{"compound": "Ru(C2H4)Cl(CO)3(a) → RuCl(CO)3(a) + C2H4(a), RuAl(110), Al/Ru termination", "method": "RPBE//rev-vdW-DF2", "remark": "a ligand is bound by another atom than usual; no saddle was found on the path", "energy barrier of the proposed pathway from the adsorbed reactant [eV]": 0.48}
{"compound": "elementary step AlI3* → AlI2* + I* on RhAl(110) (Al/Rh termination, CH2CHCH2 precoverage 3.0 nm⁻²)", "system": "1.01 nm² cell", "method": "r2SCAN+rVV10//rev-vdW-DF2", "remark": "the same calculation in rev-vdW-DF2 missed its lab check on clean surfaces' barriers; no saddle, and the path may rise further", "energy barrier of the proposed pathway from the adsorbed reactant [eV]": 0.86, "Ea,app along the proposed path (gas-phase reactant as reference) [eV]": -1.79}
{"compound": "reaction Cu(cyclo[CH2CH2CHCHCH2CHCHCH])(hfac)* → Cu(hfac)* + cyclo[CH2CH2CHCHCH2CHCHCH]* on Al/Cu-terminated η2-CuAl(001) (axes b < c < a)", "system": "hfac: hexafluoroacetylacetonate", "method": "RPBE//rev-vdW-DF2", "remark": "close to its periodic image, so may depend on the cell's size; no saddle, and the path may rise further", "energy barrier of the proposed pathway from the adsorbed reactant [eV]": 0.08}
{"compound": "N2O(ad) → N2(ad) + O(ad) on EtCp/Ir(111) (EtCp precoverage 1.9 × 10¹⁴ cm⁻²)", "system": "1.61 nm² cell", "method": "r2SCAN+rVV10//rev-vdW-DF2", "remark": "the same calculation in rev-vdW-DF2 missed its lab check on clean surfaces' barriers; no saddle was found on the path", "energy barrier of the proposed pathway from the adsorbed reactant [eV]": 0.00, "maximum energy along the proposed path relative to the separately adsorbed products [eV]": 2.11, "Ea,app along the proposed path (gas-phase reactant as reference) [eV]": -1.05}
{"compound": "SiBr3I* dissociation to SiBr3* and I* on C54-phase TiSi2(131) with mixed Si/Ti termination (indexed with a < b < c)", "method": "RPBE//rev-vdW-DF2", "remark": "an adsorbate has partly split; it probably has a faster way to split; no saddle, as the path falls straight to the products; the top lies below the separated reactants or products", "energy barrier of the proposed pathway from the adsorbed reactant [eV]": -0.02}
{"compound": "Si3H8(ads) → SiH3SiH2(ads) + SiH3(ads) on Mo3Si(110) (Si termination, O precoverage 17.0 nm⁻²)", "system": "1.35 nm² cell", "method": "rev-vdW-DF2", "remark": "this method missed its lab check on clean surfaces' barriers; the surface itself rearranges; the layer rearranges into a lower form than its reference; an adsorbed state may be short-lived; it may split as it lands; the layer has a lower arrangement that the search missed; the program warned about an electronic state; counts from the reactant's rearranged layer; the top may be too high, as its layer is in a higher form than the reactant's; the search may have missed a lower arrangement of the layer; may include a further rebuilding of the surface; no saddle, and the path may rise further", "energy barrier of the proposed pathway from the adsorbed reactant [eV]": 2.98}
{"compound": "reaction Hf(cyclo[CCHCHCHCH])(N(CH3)2)3* → Hf(N(CH3)2)3* + cyclo[CCHCHCHCH]* on Hf/N-terminated HfN(100)", "method": "optB88-vdW//rev-vdW-DF2", "remark": "the same calculation in rev-vdW-DF2 missed its lab check; an adsorbate's ring lies on the surface, and has nearly left its metal; no saddle was found on the path; the top lies below the separated reactants or products", "energy barrier of the proposed pathway from the adsorbed reactant [eV]": 0.63}
{"compound": "elementary step SiI2N(CH3)2* → SiIN(CH3)2* + I* on the Si-terminated ZrSi2(021) surface, axes c < a < b", "method": "r2SCAN+rVV10//rev-vdW-DF2", "remark": "the same calculation in rev-vdW-DF2 missed its lab check; no saddle was found on the path; the top lies below the separated reactants or products", "energy barrier of the proposed pathway from the adsorbed reactant [eV]": -0.06}
{"compound": "the reaction MoO2(acac)2* → MoO(acac)2* + O* on Mo(110) precovered with 14.3 Al per nm²", "system": "1.75 nm² cell, acac: acetylacetonate", "method": "optB88-vdW//rev-vdW-DF2", "remark": "the same calculation in rev-vdW-DF2 missed its lab check on clean surfaces' barriers; no saddle, as the path falls straight to the products", "energy barrier of the proposed pathway from the adsorbed reactant [eV]": 0.14, "Ea,app along the proposed path (gas-phase reactant as reference) [eV]": -5.26}
{"compound": "reaction Al(CH3CH(CH2)CH3)(EtCp)* → Al(CH3CH(CH2)CH3)* + (EtCp)* on Al-terminated NiAl(100)", "method": "r2SCAN+rVV10//rev-vdW-DF2", "remark": "the same calculation in rev-vdW-DF2 missed its lab check; an adsorbate's ring lies on the surface, and has nearly left its metal; no saddle, as the path falls straight to the products; the top lies below the separated reactants or products", "energy barrier of the proposed pathway from the adsorbed reactant [eV]": -0.03}
{"compound": "NbBr5* → NbBr4* + Br* step on NbSi2(10-12) with Si termination and 6.5 Br per nm² preadsorbed", "system": "1.53 nm² cell", "method": "rev-vdW-DF2", "remark": "this method missed its lab check on clean surfaces' barriers; the surface itself rearranges; the barrier may be far too high, as the top wasn't joined to the reactant; no saddle, as the path falls straight to the products", "energy barrier of the proposed pathway from the adsorbed reactant [eV]": 0.50}
{"compound": "reaction Mo((CH3)3CN)2(N(CH3)2)2* → Mo((CH3)3CN)2(N(CH3)2)* + N(CH3)2* on Si-terminated tetragonal MoSi2(112) precovered with 3.6 I per nm²", "system": "1.65 nm² cell", "method": "optB88-vdW//rev-vdW-DF2", "remark": "the same calculation in rev-vdW-DF2 missed its lab check on clean surfaces' barriers; no saddle was found on the path", "energy barrier of the proposed pathway from the adsorbed reactant [eV]": 0.91}
{"compound": "elementary step RuO4(ads) → RuO3(ads) + O(ads) on CsCl-structured RuSi(110) terminated by both Ru and Si, at CH3 precoverage of 7.2 nm⁻²", "system": "0.97 nm² cell", "method": "RPBE//rev-vdW-DF2", "remark": "the surface itself rearranges; an adsorbed state may be short-lived; no saddle, and the path may rise further", "energy barrier of the proposed pathway from the adsorbed reactant [eV]": 0.32}
{"compound": "reaction Rh(Me-amd)(CO)2* → Rh(CO)2* + Me-amd* on Rh(111) precovered with 5.1 C2H5 per nm²", "system": "1.57 nm² cell, Me-amd: N,N'-dimethylacetamidinate", "method": "r2SCAN+rVV10//rev-vdW-DF2", "remark": "the same calculation in rev-vdW-DF2 missed its lab check on clean surfaces' barriers; a ligand is bound by another atom than usual; no saddle, and the path may rise further; the slab's lower magnetic state isn't used", "energy barrier of the proposed pathway from the adsorbed reactant [eV]": 1.33}
{"compound": "Co(CO)3(NO)* → Co(CO)2(NO)* + CO* on the (110) face of CoAl, Al/Co-terminated, with 4.4 CO nm⁻² preadsorbed", "system": "0.91 nm² cell", "method": "rev-vdW-DF2", "remark": "this method missed its lab check on clean surfaces' barriers; no saddle was found on the path", "energy barrier of the proposed pathway from the adsorbed reactant [eV]": 0.01, "Ea,app along the proposed path (gas-phase reactant as reference) [eV]": -2.61, "ΔE_max of the proposed path (covered − clean surface, gas-phase reference) [eV]": 0.08}
{"compound": "AlBrI3* → AlBrI2* + I* on the Al-terminated D0₂₃ ZrAl3(110) surface", "method": "RPBE//rev-vdW-DF2", "remark": "no saddle, as the path falls straight to the products", "energy barrier of the proposed pathway from the adsorbed reactant [eV]": 0.40}
{"compound": "reaction Co(tmeda)* → Co* + tmeda* on Si-terminated CoSi2(111) precovered with 2.7 Co per nm²", "system": "1.12 nm² cell, tmeda: tetramethylethylenediamine", "method": "RPBE//rev-vdW-DF2", "remark": "the barrier may be far too high, as the path may not begin at the reactant's lowest pose; the barrier may be far too high, as the top wasn't joined to the reactant; no saddle, as the path falls straight to the products", "energy barrier of the proposed pathway from the adsorbed reactant [eV]": 0.87, "maximum energy along the proposed path relative to the separately adsorbed products [eV]": 0.90}
{"compound": "reaction Ni(acac)* → Ni* + acac* on Ni/Si-terminated NiSi(010) (axes b < a < c)", "system": "acac: acetylacetonate", "method": "RPBE//rev-vdW-DF2", "remark": "the surface itself rearranges; no saddle was found on the path", "energy barrier of the proposed pathway from the adsorbed reactant [eV]": 0.57}
{"compound": "reaction Ru(dmbd)(CO)3* → Ru(dmbd)(CO)2* + CO* on Ru(10-15) precovered with 5.9 CO per nm²", "system": "1.69 nm² cell, dmbd: 2,3-dimethylbutadiene", "method": "rev-vdW-DF2", "remark": "this method missed its lab check on clean surfaces' barriers; no saddle, and the path may rise further", "energy barrier of the proposed pathway from the adsorbed reactant [eV]": 0.30}
{"compound": "the reaction Al(CH3)3Cl* → Al(CH3)2Cl* + CH3* on Al-terminated Ni2Al3(10-11)", "method": "RPBE//rev-vdW-DF2", "remark": "no saddle, as the path falls straight to the products", "energy barrier of the proposed pathway from the adsorbed reactant [eV]": 0.52}
{"compound": "Al(CH3)2Cl(ads) → Al(CH3)2(ads) + Cl(ads) on Al3Ta(110) (Al termination, Ta precoverage 17.9 nm⁻²)", "system": "1.4 nm² cell", "method": "r2SCAN+rVV10//rev-vdW-DF2", "remark": "the same calculation in rev-vdW-DF2 missed its lab check on clean surfaces' barriers; a bond is so stretched that an adsorbate may be little more than its pieces; an adsorbed state may be short-lived; it may split as it lands; no saddle was found on the path", "energy barrier of the proposed pathway from the adsorbed reactant [eV]": 0.31}